Simulation summary

Formula  System  Theory  Remark  Result
bare TiN(100) slab  reaction SiMe3Cl → SiC3H9* + Cl* (SiMe3Cl = chlorotrimethylsilane), lateral cell area: 1.16 nm²  rev-vdW-DF2//r2SCAN+rVV10  not checked against measurements  reaction energy (from the separated reactants to the adsorbed products, with the surface annealed) -1.11 eV
reaction MoH2(cyclo[CCHCHCHCH])(Cp)* → MoH2(Cp)* + cyclo[CCHCHCHCH]* on Mo(110)  -  optB88-vdW//rev-vdW-DF2  this method puts whole depositions too far uphill  reaction energy (each species adsorbed separately) 0.08 eV
Cl-terminated Si(100)-(2×1), one Cl per dimer atom  etch step (*Si)2(*SiCl)Si• + IF5(g) → (*Si)2(*SiCl)SiF + IF4(g) (the dangling bond taking F from IF5), lateral cell area of 1.18 nm²  HSE06-D3(BJ)//r2SCAN+rVV10  not checked against measurements; its electronic state is in doubt  reaction energy (from the separated reactants to the adsorbed products, before desorption) -2.07 eV; desorption energy of the gaseous product 0.35 eV
elementary step SiClI* → SiI* + Cl* at the Co/Si-terminated (100) surface of CoSi  -  RPBE//rev-vdW-DF2  not checked against measurements  reaction energy (each species adsorbed separately) -0.13 eV
the reaction SiH3* → SiH2* + H* on Si-terminated hexagonal MoSi2(10-11)  -  rev-vdW-DF2  not checked against measurements  reaction energy (each species adsorbed separately) -0.45 eV
CCHCHCHC* + O* → CCHCHCC* + OH* step on the (211) surface of Rh  -  rev-vdW-DF2  not checked against measurements  reaction energy (each species adsorbed separately) 0.29 eV
bare tungsten(110)  reaction MoOCl4 → MoOCl3* + Cl* at a full inhibitor layer of acetic acid (bound by AcOH → C2H3O2* + ½ H2; 7.4 per nm²), less one molecule per cell,, lateral cell area: 1.48 nm²  optB88-vdW//r2SCAN+rVV10  not checked against measurements; a product has no bond to the surface, and might desorb; the inhibitors move aside, over an unknown barrier  reaction energy (from the separated reactants to the adsorbed products) -1.62 eV
bare Ru(0001)  reaction HfCp(NMe2)3 → C11H22HfN3* + H* (by C-H scission; HfCp(NMe2)3 = (cyclopentadienyl)tris(dimethylamido)hafnium) at a full inhibitor layer of benzotriazole (bound by benzotriazole → C6H5N3*; 1.9 per nm²), less one molecule per cell,, 1.57 nm² cell  rev-vdW-DF2//r2SCAN+rVV10  not checked against measurements  reaction energy (from the separated reactants to the adsorbed products) -1.52 eV
reaction Ta(N(CH3)2)4(NH2)* → Ta(HN(CH3)2)(N(CH3)2)3(NH)* on N-terminated ε-TaN(10-11)  -  RPBE//rev-vdW-DF2  this method puts whole depositions too far uphill  reaction energy (each species adsorbed separately) -0.60 eV
the reaction Ti(CH3NCH2)(N(CH3)2)2(Cp)* → Ti(N(CH3)2)2(Cp)* + CH3NCH2* on Si-terminated C54-TiSi2(111)  -  r2SCAN+rVV10//rev-vdW-DF2  this method puts whole depositions too far uphill  reaction energy (each species adsorbed separately) -1.07 eV
reaction AlH(Me-amd)* → Al(Me-amd)* + H* on Ir(111)  Me-amd: N,N'-dimethylacetamidinate  rev-vdW-DF2  this method puts whole depositions too far uphill; a bond is so stretched that an adsorbate may be little more than its pieces  reaction energy (each species adsorbed separately) 0.09 eV
dried a-SiO2 with strained, exposed Si sites and 1.4 free OH/nm²  reaction B2H6 → B2H5* + H* (in which further bonds part too, opening one of the surface's Si-O bonds), lateral cell area: 1.45 nm²  ωB97M-V//r2SCAN+rVV10  not checked against measurements; one patch of a glass that a learned potential made; other bonds change too; the slab has a lower form  reaction energy (from the separated reactants to the adsorbed products) -1.63 eV